First-principles data

- hexagonal La2O3(0001) dosed from the pristine state to 5.8 adsorbed HF per nm², removal of one surface atom as H2O(g), 1.20 nm² surface cell: r2SCAN+rVV10 (remark: not checked against measurements; a rebuilt layer, which a real surface needn't reach; an upper bound) lowest-energy removal cost among the sites examined, any ligands taken off the surface 2.52 eV